Calculated properties

HSE12 run on GeRh2Ti (I4/mmm, #139) finished: volume = 13.8 Å³ per atom
PET-OMat-S (machine-learned potential) run on AuBiCs2 (Cmcm, #63), Sb atom occupying a Bi lattice site, 1 of 8 replaced finished: substitution energy = -0.31 eV
PBEsol run on Ag2La3Zn (101) surface (P4/mmm, #123), d_slab = 10.6 Å finished: work function = 3.09 eV
PBEsol+SOC run on Co2Pt, film, in (001) orientation,, ca. 11 Å thick, outermost cobalt exchanged for rhodium finished: work function = 5.30 eV
LAK run on Ag5AlPd3 (Imm2, #44) finished: density of states within about 0.4 eV of the Fermi level = 0.273 states/eV per atom
BEEF-vdW run on ScNiGa2 (Cmcm), (001) surface, 12.8 Å film finished: work function = 4.41 eV
r2SCAN run on Sr8Te3Se3 (C2/m) finished: density of states within about 0.4 eV of the Fermi level = 0.235 states/eV per atom, energy of mixing from Sr4Te3 and Sr4Se3 in the R-3m structure = 23.20 meV/atom
r²SCAN0 run on CaH4O2BrCl (Cm) finished: calculated band gap = 7.28 eV
r²SCAN+D3(BJ) run on Ca3Sn (P63/mmc, #194) finished: density of states within about 0.2 eV of the Fermi level = 0.302 states/eV per atom
MACE-MPA-0 (machine-learned potential) run on O4SiSn (Pmmm, #47) finished: formation energy = -2.07 eV per atom
r2SCAN run on CoFe4Mn2Pd5 (Pmm2, #25) (remark: not the ground state) finished: density of states within about 0.4 eV of the Fermi level = 0.643 states/eV per atom, spin polarisation near the Fermi level = -61.81 %, largest spin moment on one atom = 4.153 μB
PBEsol run on Al3CuPd2 (110) surface (P4/mmm, #123), d_slab = 8.6 Å finished: surface energy = 1.30 J/m²